Calculated properties

NaAuI4O12 (P1), Zr substituting for I (site 2 of 4), 1 in 8
functional: vdW-DF-C09
net spin moment of the cell: 1 μB
largest spin moment on one atom: 0.284 μB

NbMn4P2 (P42/mnm, tetragonal)
functional: HISS
density of states within about 0.4 eV of the Fermi level: 0.477 states/eV per atom

Sr9In3O2 (P-3m1), neutral In-on-Sr antisite (12-fold site), 28-atom cell
functional: hybrid DFT (HSE06)
density of states within about 0.4 eV of the Fermi level: 0.636 states/eV per atom

Ti3Mo2Al2C3 (R3m, rhombohedral), O_i^{×}, 40-atom supercell
functional: DFT (r2SCAN)
density of states within about 0.4 eV of the Fermi level: 0.435 states/eV per atom

Pt4CuGa(100) slab (C2/m, monoclinic), d_slab = 5.5 Å
functional: optPBE-vdW
density of states within about 0.2 eV of the Fermi level: 0.902 states/eV per atom

FeMn2Pd2Ni3 (P2/m, monoclinic)
functional: DFT (r2SCAN)
remark: not the ground state
bulk modulus: 158 GPa

PbGe5Se6 (P-62m)
functional: hybrid DFT (HSE06)
remark: doubtful: the cell and its end members may not have kept one structure
energy of mixing from PbSe and GeSe in the P63/mmc structure: 12.71 meV/atom

Ag2TlAlS4 (I-4, tetragonal), Ge_Al, substituted fraction x = 1/4
functional: DFT (r2SCAN)
lattice constant a: 5.827 Å
lattice constant c: 11.15 Å
mean distance from the doped site to its 4 nearest neighbours: 2.253 Å
change in volume per atom: 1.348 %

Heusler HfCo2Al
functional: DFT (r2SCAN)
lattice constant a: 6.001 Å
observed: a = 6.009 Å (L2_1 (Heusler))

EuCdSn(10-10) slab (P63mc, hexagonal), d_slab = 12.7 Å
functional: HISS
remark: doubtful
density of states within about 0.2 eV of the Fermi level: 0.284 states/eV per atom

ZnInAsTe (R3m, rhombohedral)
functional: MS0
electron effective mass: 0.04 electron masses

RaS2 (C2/c), As substituting for S, 1 in 16
functional: GAM
net spin moment of the cell: 0.999 μB
largest spin moment on one atom: 0.292 μB

Ga6Ge5 (R-3c, rhombohedral), Sn_Ga, substituted fraction x = 1/36
functional: r2SCAN+SOC
remark: doubtful: it includes the strain energy of another functional's geometry
substitution energy: 0.9 eV

elpasolite-type K2LiFeF6 (Fm-3m), Br substituting for F, 1 in 24
functional: hybrid DFT (HSE06)
mean distance from the doped site to its 2 nearest neighbours: 2.529 Å
change in volume per atom: 8.389 %

Cs2HgI4 (caesium tetraiodomercurate) (P21, monoclinic), v_I^{×} (site 3 of 4), supercell size: 28 atoms, reference: pure elements
functional: hybrid DFT (HSE06)
remark: doubtful: it includes the strain energy of another functional's geometry
formation energy: 2.3 eV

PuCl3 (P63/m), neutral He interstitial, 24-atom cell
functional: r2SCAN+SOC
remark: doubtful
density of states within about 0.4 eV of the Fermi level: 0.670 states/eV per atom